| Formula | Symmetry | System | Functional | Remark | Result |
|---|---|---|---|---|---|
| HF adsorbed on Si-terminated Mo₃Si(110) precovered with 14.8 F per nm² | - | 1.35 nm² of surface per periodic cell | r2SCAN+rVV10//rev-vdW-DF2 | the same calculation in rev-vdW-DF2 missed its lab check on clean surfaces; the surface itself rearranges; the layer rearranges into a lower form than its reference; may include a further rebuilding of the surface | adsorption energy (negative if bound) -0.29 eV; change in adsorption energy from the clean surface (positive if weaker) 0.02 eV |
| monoclinic HfO2(010) between Pt(111) electrodes | - | O atom (bonded to 4 Hf at 2.08 to 2.30 Å; 3.8 Å from the defect's centre; 4.1 Å into the monoclinic HfO2(010) from the electrode's outer plane) at interstitial N (1.2 Å outside the electrode's outer plane) in a stack | r2SCAN ΔSCF | atoms' shifts narrowly missed their lab check; one small model of the interface; the shift's zero is unsure by a few tenths of an eV | core-level O 1s binding-energy shift (relative to the mean line 3 to 5.5 Å from the metal in the monoclinic HfO2(010) without the defect) 0.19 eV |
| interstitial O near the interface of amorphous HfO2 on amorphous In2O3 | - | 1.7 Å into the amorphous HfO2 from interface 2, bonded to 2 In + 1 O at charge +2, bonded to 2 Hf + 1 In at charge -2 | r²SCAN | one site in one model; includes a wider rearrangement of the stack; the defect moves or rebonds away from this site; not converged with the cell's size; the same calculation in HSE06 missed its lab check | transition level above valence band of amorphous In2O3 (0/-2) 0.91 eV |
| Mo | Im-3m | ordered alloy with Li on 1 of 16 Mo sites, neutral Mo15Li cell of symmetry Pm-3m, in tension along [100], other stresses relaxed | r²SCAN | - | transverse strain (perpendicular to the load and to [010], at 1% tensile strain) -0.3 %; transverse strain (perpendicular to the load and to [010], at 2.5% tensile strain) -0.6 %; transverse strain (perpendicular to the load and to [010], at 5% tensile strain) -1.3 %; transverse strain (perpendicular to the load and to [010], at 7.5% tensile strain) -1.9 %; transverse strain (perpendicular to the load and to [010], at 10% tensile strain) -2.6 %; transverse strain (perpendicular to the load and to [010], at 12.5% tensile strain) -3.3 % |
| IrSi | Pnma | Ni migration by the vacancy mechanism, on Si's site, paired with a vacancy of Si, axes b < a < c | optB86b-vdW on r2SCAN geometries | the same calculation in r2SCAN missed its lab check; an upper bound | activation energy of diffusion at a fixed vacancy concentration 0.29 eV |
| pristine Al(111) after an uptake of 10.9 Cl atoms nm⁻² | - | recoil ejection of AlCl from the surface, kick along the outward normal to the group fragment of 1 Al and 1 Cl as a whole with ligands that it shared with its neighbours, which has 7 Al-Al and 1 Cl-Al bonds to the surface and whose Al lies 5.66 Å below the highest atom, 0.83 nm² cell at 0 K | r2SCAN+rVV10 on r2SCAN geometries | the same calculation in r2SCAN missed its lab check on differences between elements' cohesive energies | frozen-atom removal energy (to take neutral fragment of 1 Al and 1 Cl far away with every atom frozen) 2.85 eV |
| V_O defect in the interface region of a-Y₂O₃ on a-SiO₂ | - | 1.7 Å from interface 1 in a-Y₂O₃, coordinated by 4 Y | HISS | one site in one model; a metastable level in HSE06; the same calculation in HSE06 missed its lab check | transition level above valence band of amorphous Y2O3 (+1/0) 4.47 eV |
| RuAl (ruthenium monoaluminide) | #221 | N adatom on the (110) surface, unreconstructed vicinal (5 4 1̄) surface, steps along [11̄1], terrace width 10.9 Å, one N per 10.3 Å of step length, N at a mid-terrace site coordinated to 2 terrace Ru | r2SCAN+rVV10 on rescaled PBEsol geometries | not checked against measurements; run without spin, though a magnetic state may lie lower | energy relative to its best terrace site 0.03 eV |
| hydrogen grain boundary diffusion in fcc iridium at the Σ9 (114)[11̄0] symmetric tilt GB | - | - | GGA-PBEsol | the same calculation in r2SCAN missed its lab check | energy of the substitutional H above the most stable state of H there 1.05 eV; energy of the interstitial H above the most stable state of H there 0.00 eV |
| Al_Si near the interface of the SiO₂-capped polar faces of Al₀.₂₅Ga₀.₇₅N | - | 1.9 Å into the amorphous SiO2 from interface 2, the N face, (000-1), of Al0.25Ga0.75N against SiO2, at a site bonded to 1 N + 3 O, Fermi level at the VBM of Al0.25Ga0.75N, against fcc Al and Si | r²SCAN | one site in one model; includes a wider rearrangement of the stack; not checked against measurements | formation energy (charge +1) 0.88 eV |
| amorphous InGaZnO_x (In/Ga/Zn molar ratio 2/3/1) | - | O atom (neighbours Ga at 1.88 Å (which has 5 O), Zn at 1.90 Å (4 O), In at 2.27 Å (5 O), Zn at 2.28 Å (5 O)), undefected host, quenched structure no. 1, broadening width 1 eV, energies corrected to reproduce the experimental peak in ZnO | LAK with a full core hole on r2SCAN geometries | not checked against measurements; a learned potential made the glass | peak cross-section of the O K-edge absorption (1st of 3 peaks) 0.98 Mb; peak cross-section of the O K-edge absorption (2nd of 3 peaks) 0.60 Mb; peak cross-section of the O K-edge absorption (3rd of 3 peaks) 0.58 Mb |
| Si-rich a-SiN:H with 13 at.% H (Si₅₂N₅₆H₁₆ model) | - | reaction Si-H + NH3 → Si-NH2 + H2 of one molecule with one Si-H bond, at the bond giving the lowest saddle point located | rev-vdW-DF2 on r2SCAN+rVV10 geometries | barely checked against measurements; the glass is a bond-switching model; probably about 0.2 eV too low, to judge by coupled cluster on molecules | activation barrier (from the molecule's lowest state beside the bond) 1.20 eV |
| diamond cubic Si | Fd-3m | Ag on Si's site next to interstitial H, in its lowest form at each charge | r²SCAN | - | relaxation volume (charge -1, Fermi level at the valence band top) 8.8 Å³; relaxation volume (charge -1, Fermi level at the conduction band bottom) 11.6 Å³; slope of the formation energy with tensile biaxial strain in the (001) plane (charge -1, Fermi level at the valence band top, minimum over orientations) -74 meV/%; slope of the formation energy with tensile biaxial strain in the (001) plane (charge -1, Fermi level at the valence band top, maximum over orientations) -61 meV/%; slope of the formation energy with tensile strain under uniaxial stress along [110] (charge -1, Fermi level at the valence band top, minimum over orientations) -79 meV/%; slope of the formation energy with tensile strain under uniaxial stress along [110] (charge -1, Fermi level at the valence band top, maximum over orientations) 22 meV/% |
| Hf(NMe2)4 adsorbed on β-Si3N4(10-10) with 4.5 NH2 and 4.5 NH per nm² | - | 0.76 intact molecules per nm² | r2SCAN+rVV10 | not checked against measurements | adsorption energy (negative if bound) -1.19 eV |
| alpha-cristobalite SiO₂ (101) surface carrying 4.9 × 10¹⁴ single silanols/cm² | - | band of the rock of CH3 bonded to C (mixed with the rock of CH2 bonded to C and N; the 2nd highest in wavenumber of 3 such; one mode per cell) at the reacting site after the step O-H* + SiMe3(NEt2) → O-SiMe2(NEt2)* + CH4, cell covering 1.6 square nanometres | r2SCAN+rVV10 | such values missed their lab check in r2SCAN+rVV10; the product may have lower forms | harmonic wavenumber 1143 cm-1 |
| amorphous InGaZnO_x (In/Ga/Zn molar ratio 3/2/1) | - | O atom (bonded to 3 In and 1 Ga; 3.18 Å from the defect) at an O vacancy (charge 0; the missing O was bonded to 1 In, 1 Ga and 2 Zn; nearest metals In at 1.7 Å, Zn at 1.9 Å, Zn at 2.2 Å, Ga at 2.6 Å and In at 3.6 Å) | r²SCAN | not checked against measurements; a learned potential made the glass; includes a lasting rearrangement of the glass; with the core hole its sign may differ | initial-state O 1s binding-energy shift (relative to its element's mean in the defect-free film) 0.57 eV; initial-state O 1s binding-energy shift (relative to the same atom without the defect) 0.05 eV |
| O₂/NiO(100), clean surface | - | 0.73 intact molecules per nm² | HSE06-D3//r2SCAN+rVV10 | not checked against measurements; no Hubbard U | adsorption energy (negative if bound) -0.01 eV |
| thermal ALD of CuAl2 on Al-terminated θ-CuAl2(001) from [CuI]3, then Al(N(CH3)2)3, then H2 | - | doses: 10 Pa for 2 s then 100 Pa for 10 s then 100 Pa for 10 s, with 5 s purges | a mean-field microkinetic model on r2SCAN+rVV10//rev-vdW-DF2 (worse than guessing on published processes) | this model missed its lab check; growth may be false or begin too cold, as the functionals may put it too far downhill; growth from the precursor alone may be false; saturation is unsure, as dense layers rebuild the surface; unlimited, CVD-like growth from an endless supply of gas, off the film's composition, with solid C favoured; not yet steady | net Al growth per cycle (400 °C) 0.98 atoms/nm²; net Cu growth per cycle (400 °C) 15 atoms/nm² |
| substitutional V on the Ta site in amorphous Ru₃₇Ta₃₇N₂₆ | - | mean across local environments, one per site | RPBE on r2SCAN geometries | not checked against measurements; a learned potential made the glass; only 2 sites gave a value; sites were chosen for an easy hop of the host's atom | barrier to hop into a neighbouring Ta vacancy 1.20 eV |
| rhombohedral BaTiO3 | R3m | La on Ti's site, in the growth that favours it most, with chemical potentials relative to the elements of -7.53 eV for La and -8.9 eV for Ti | r2SCAN with HSE06 band edges | not checked against measurements | formation energy with Fermi level at valence band top (charge +1) 1.73 eV |
| GaP | F-43m | interstitial H at the Ga core of the 30° Shockley partial, Burgers vector 1/6⟨112⟩, line along ⟨110⟩, glide plane (111), core structure: glide set, with its core atoms paired along the line, one defect per 15.4 Å of line | HSE06 on r2SCAN geometries | not checked against measurements | most stable charge state (at the core, Fermi level at mid-gap) 1 e; most stable charge state (in the bulk, Fermi level at mid-gap) 1 e; transition level above the bulk valence band (+1/-1, in the bulk) 1.30 eV |
| *N₂H₄ → *NH₂NH + *H on C₂H₅*-precovered Ru(101̄5), 5.9 C₂H₅* nm⁻² | - | 1.35 nm² of surface per periodic cell | harmonic transition-state theory on RPBE//rev-vdW-DF2 | the layer rearranges into a lower form than its reference; the layer rearranges into a higher form than its reference, and a lower one may exist; the layer has a lower arrangement that the search missed; the barrier may be too high, as the path starts above the reactants' lowest state; the search may have missed a lower arrangement of the layer | log10 of the backward rate constant in s⁻¹ (300 °C, per site at unit coverages) 1.9 |
| intermediate of the gas-phase ligand exchange Rh(acac)(cod) + Al(CH3)2Cl → Rh(cod)Cl + Al(acac)(CH3)2 | - | singlet, with both the old and the new bonds; acac: acetylacetonate, cod: 1,5-cyclooctadiene | ωB97X-D3(BJ) | - | Al-O distance (bond that the reaction forms) 1.81 Å; Al-O Mayer bond order (bond that the reaction forms) 0.69 |
| F⁻ attack on the Si-Si bond of SiF₃-SiF₃ in aqueous solution (silicon cluster model) | - | 3 additional explicit water molecules, 1 M etchant, associative mechanism | r2SCAN-D4/SMD//B3LYP-D4 | this method missed its lab check; the change with temperature is unreliable | log10 of the Eyring rate per bond in s⁻¹ (80 °C, 1 mol/L of etchant) 4.8 |
| product complex of the vapor-phase ligand redistribution W(CH₃)Cl₄ + Al(CH₃)₃ → W(CH₃)₂Cl₃ + Al(CH₃)₂Cl | - | multiplicity: doublet | ωB97M-V//ωB97X-D3(BJ) | not checked against measurements; strong spin-orbit coupling is left out | enthalpy at 298 K relative to the separated reactants -137.5 kJ/mol |
| cubic scandium(III) oxide | - | O vacancy neighboring H at an interstitial site, charge -1, C1 symmetry, local vibrational mode: the highest of 3 | r²SCAN | - | share of the mode's kinetic energy (on the defect's H) 0.99; angle of the motion from a ⟨110⟩ direction (for the defect's H) 5 degrees |
| Si₂CN₄ (silicon carbodiimide nitride) | #41 | Ta substitutional on C | r2SCAN with HSE06 band edges | spin-orbit coupling matters here, and is left out; less sure for a partly filled d or f shell; the host's gap may be too narrow; this method missed its lab check | transition level above valence band (+2/+1) 0.80 eV; transition level below conduction band (+2/+1) 4.97 eV |
| TaB₂ (tantalum diboride) | #191 | Hf substitutional on Ta | r²SCAN | - | Bader charge of Hf 1.70 e; magnetic moment of Hf 0 μB; relaxation volume 1.9 Å³; shortest Hf-B distance 2.44 Å; shortest Hf-Ta distance 3.10 Å |
| missing O atom near the interface of a GeO₂ film on Ge(001) | - | 4.1 Å from interface 1 in a-GeO₂, coordinated by 2 Ge | HISS | one site in one model; shallow levels aren't counted | stable charge across the gap of Ge 0.00 e |
| a-Ga₂O₃ | - | Ga atom (bonded to 4 O; 3.09 Å from the defect) at an O vacancy (charge 0; the missing O was bonded to 3 Ga; nearest metals Ga at 1.6 Å, Ga at 1.8 Å, Ga at 2.1 Å, Ga at 3.1 Å and Ga at 3.3 Å) | LAK on r2SCAN geometries | such values missed their lab check; a learned potential made the glass | quadrupole coupling C_Q of ⁷¹Ga 17.9 MHz |
| 4H-carborundum | #186 | vanadium substitutional on Si neighboring a Si vacancy, 4H polytype, charge -2, spin 1/2, on the hexagonal site of Si and the quasi-cubic site of Si, about C1 symmetry, nucleus: C with 4 Si at 1.88 to 1.91 Å, 2.93 Å from the atom with the most spin | r2SCAN on HSE06 geometries | the ground state is unsure; in a test radical the isotropic part was over 25% off the all-electron value | isotropic ¹³C hyperfine coupling a 16.9 MHz; axial ¹³C hyperfine coupling b (A∥ = a + 2b) 5.91 MHz |
| gas-phase protolysis TaH3Cp2 + HI → TaH2Cp2I + H2 | - | - | r2SCAN-D4//ωB97X-D3(BJ) | the same calculation in ωB97M-V missed its lab check on activation energies | activation enthalpy at 298 K (from separated reactants, singlet path) 44.7 kJ/mol |